Computed values

compound & space group & case & method & remark & result & experimental value \\
\hline
B3 ZnO & - & +4.5% [001] uniaxial strain & r2SCAN meta-GGA & - & crystallographic density D_x 5.664 g/cm³; mean NN distance 1.981 angstrom; minimum first-shell coordination distance d_min of O 1.981 angstrom; distance from O to its farthest first-shell neighbor 1.981 angstrom; mean transverse normal strain -1.982 % & unstrained ZnO (zincite, P63mc): density = 5.6 g/cm³ (synthetic) \\
InSiCN & P3m1, trigonal & - & r2SCAN meta-GGA & - & formation energy per atom -0.20 eV per atom & - \\
HfNiC (hafnium nickel carbide) & P-62m, hexagonal & - & r2SCAN meta-GGA & doubtful & basal-plane resistivity due to electron-phonon scattering at 300 K 112.0 μΩ-cm; ρ_ph(300 K) along c 41.66 μΩ-cm; dimensionless electron–phonon coupling λ_el-ph 0.159; electron mean free path (EMFP) at 300 K 10.57 nm & - \\
GeCl4 & I-42m, tetragonal & - & HSE06+D3 & - & crystallographic density D_x 2.180 g/cm³; mean NN distance 2.111 angstrom; unit cell dimension a 5.605 angstrom; cell length c 10.40 angstrom; average distance from the Ge site to its 4 nearest neighbors 2.111 angstrom & - \\
SrZrPbO5 (strontium zirconium lead oxide) & P-1, triclinic & - & SevenNet-0 (machine-learned potential) & - & formation energy per atom -2.32 eV per atom & - \\
Sc6O (scandium oxide) & P-31m, trigonal & - & DFT (PBEsol) & - & elastic stiffness constant C33 133.9 GPa; elastic stiffness constant C44 39.88 GPa; Poisson's ratio (Voigt–Reuss–Hill average) 0.254; longitudinal sound speed in the polycrystalline material 6.167 km/s; S-wave velocity of the polycrystalline material 3.542 km/s; Debye temperature derived from elastic moduli 430.4 K & - \\
InAt3 & C2/m, monoclinic & - & HSE06+D3(BJ) & - & volume per atom 39.7 Å^3/atom & - \\
Co3Al2Ge (cobalt aluminum germanide) & Cmmm, orthorhombic & same cell size and shape as Co3Ga2Ge & PET-OMat-S (machine-learned potential) & - & lowest zone-centre optic mode frequency (negative when imaginary) 124.5 cm⁻¹ & - \\
YZnNiSn2 intermetallic & I-4m2, tetragonal & - & PBEsol+DMFT & - & largest lasting magnetic moment of any d shell in the paramagnetic regime 0.028 μ_B; largest equal-time local magnetic moment of any d shell 0.929 μ_B; quasiparticle mass enhancement 1.116 & - \\
Ti2MoSn & P4/mmm & - & HSE06 hybrid DFT & - & volume per atom 17.1 Å^3/atom & - \\
BSi2As & I-42d, tetragonal & (001) plane strained biaxially by +0.75% & HSE06 hybrid DFT & - & volume per atom 16.3 Å^3/atom & - \\
Cs2SrZn2S4 & C2/m & - & DFT (PBEsol) & - & static k value 10.0 & - \\
gamma-CuTi-type TiAg & - & +2.4% [110] uniaxial strain & HSE06 hybrid DFT & - & N(E) within ~0.2 eV of E_F 0.308 states/eV per atom; average Fermi velocity 4.258 10⁵ m/s; strain energy 1.636 meV/atom; stress along the uniaxial loading direction (positive for tension) 1.764 GPa & - \\
MgLu2CoO6 (magnesium lutetium cobalt oxide) & R-3, rhombohedral & - & vdW-DF & - & computed band gap 0.00 eV & - \\
Al4N3P & P3m1, trigonal & - & MACE-MPA-0 (machine-learned potential) & - & bulk modulus K 148 GPa & - \\
ScY2N3 (scandium yttrium nitride) & Immm, orthorhombic & - & DFT (PBEsol) & - & lowest zone-centre optic mode frequency (negative when imaginary) 41.47 cm⁻¹ & - \\